Computed values

* Ti2Pd3Ag [No. 123]: EAM (force field) B_0 127 GPa
* LiSr2RuO6 [No. 225], neutral ruthenium-on-lithium antisite defect (RuLi), 40-atom host supercell, chemical potentials taken from the elemental phases: PET-OMat-S (machine-learned potential) formation energy 0.6 eV
* La2VRh3As4 [C222]: r²SCAN+rVV10 average DOS within approximately ±0.4 eV of the Fermi level 0.460 states/eV per atom, degree of spin polarisation around E_F 8.72 %, largest on-site spin moment 2.191 μ_B
* Cd7Se6Te [No. 160], silver-for-cadmium substitution (AgCd) (site 5 of 7), sublattice concentration 1/21: HSE06 (remark: doubtful) calculated widest DOS gap near the Fermi level E_F 1.019 eV